Within MACE-MPA-0 (machine-learned potential), NbVPd6 in No. 187 is found to have a formation energy of -0.32 eV/atom.
Within DFT (r2SCAN), an atomically thin sheet of Sb4SSeTe4 (uniaxial Δa/a0 = -2%, with a the shortest lattice vector) (remark: doubtful) is found to have an electron affinity of 4.02 eV.
MnWB in No. 127 was studied in PBEsol+SOC (remark: doubtful), where its net magnetic moment equals 0.30 μB/atom.
RbScS2 in No. 194 (at the lattice parameters of CsScS2) was studied in HSE06+BSE, where its binding energy of the lowest direct exciton equals 0.488 eV, its energy of the lowest bright exciton equals 2.943 eV and its refractive index at 589 nm with excitons equals 2.611.